First-principles data

r2SCAN meta-GGA predicts that Cu substituting for Si at the Σ5 (210)[001] symmetric tilt grain boundary in diamond-cubic Si (substituting for Si 1.9 Å from the boundary plane, charge 0, one solute atom per 0.99 nm²) (remark: not checked against measurements) has a segregation energy from a substitutional site in bulk Si (negative if bound) of -0.07 eV.